Within optB88-vdW//r2SCAN+rVV10, the reaction O-H* + Hf(NMe2)4 → O-Hf(NMe2)3* + HNMe2 (Hf(NMe2)4 = tetrakis(dimethylamido)hafnium) at a full inhibitor layer of trimethoxy(propyl)silane (bound by Si(nPr)(OMe)3 + H* → SiC5H13O2* + CH4O; 1.8 per nm²) on TiN(111) covered by a complete O layer continuing the N sublattice, with H on one third of the O atoms (lateral cell area: 1.62 nm²) (remark: not checked against measurements; a surface atom is drawn up, over an unknown barrier; the separated products may be too high) is found to have an overall reaction energy, separated reactants to separated products of -0.23 eV.
the reaction CH3N(C)CH3* → CH3N(C)CH2* + H* on Co(0001) was studied in r2SCAN+rVV10//rev-vdW-DF2 (remark: not checked against measurements), where its ΔE<sub>rxn</sub> (species adsorbed separately) equals 0.54 eV.
CHOH* → CH* + OH* on Si-terminated tetragonal WSi<sub>2</sub>(112) was studied in RPBE//rev-vdW-DF2 (remark: not checked against measurements; the surface itself rearranges), where its ΔE<sub>rxn</sub> (species adsorbed separately) equals -1.92 eV.
*SiH<sub>2</sub>Cl<sub>2</sub> → *SiHCl<sub>2</sub> + *H over Mo(110) was studied in RPBE//rev-vdW-DF2 (remark: not checked against measurements), where its ΔE<sub>rxn</sub> (species adsorbed separately) equals -0.27 eV.
the surface reaction Si<sub>2</sub>H<sub>6</sub>_ads + Cl_ads → SiH<sub>3</sub>SiH<sub>2</sub>_ads + HCl_ads on Si-terminated TaSi<sub>2</sub>(10-12) was studied in r2SCAN+rVV10//rev-vdW-DF2 (remark: not checked against measurements; an adsorbate has partly split), where its ΔE<sub>rxn</sub> (species adsorbed separately) equals 1.12 eV.
the reaction Ru(cymene)(tmm)* + O* → Ru(cyclo[C(CH(CH3)2)CHCHC(CH2)CHCH])(tmm)* + OH* on Ru(0001) (cymene: p-cymene, tmm: trimethylenemethane) was studied in optB88-vdW//rev-vdW-DF2 (remark: this method puts whole depositions too far uphill), where its ΔE<sub>rxn</sub> (species adsorbed separately) equals -2.24 eV.
The reaction InMe3 → InMe2* + Me* (dissociative adsorption) on Ir(111) clean surface (1.02 nm² slab cell) was studied in rev-vdW-DF2//r2SCAN+rVV10 (remark: not checked against measurements), where its energy of the product relative to the separated reactants equals -2.42 eV.
The reaction GeH3* + H* → GeH2* + H2(g) (elimination from an adsorbed fragment; the group's H leaves with the other site's H) at two neighbouring atoms of a step's edge (Si-GeH3 and Si-H) on Si(001)-(2×1):H surface with SB steps of the nonrebonded type, bare only at the reaction site (4.73 nm² slab cell) was studied in r2SCAN+rVV10 (remark: not checked against measurements), where its energy of reaction to the separated products, best of the sites examined equals 1.01 eV.